Calculated properties

Crystal & Symmetry & Case & Functional & Remark & Result \\
\hline
AuCo4Al5 & Cm & - & PET-OMat-S (machine-learned potential) & without LO-TO splitting & ω_max(Γ) 374 cm-1 \\
trigonal TiTaNbC3 & P3m1 & +2.25% (10-10) biaxial strain, out-of-plane dimension fixed & PBE & - & DOS near EF (about ±0.2 eV) 0.330 states/eV per atom \\
hexagonal In4O4SeS & P-6m2 & - & AM05 & - & computed band gap Eg 0.00 eV \\
tetragonal CsPbClBr2 & P4/mmm & - & LDA & - & E_form -1.65 eV atom⁻¹ \\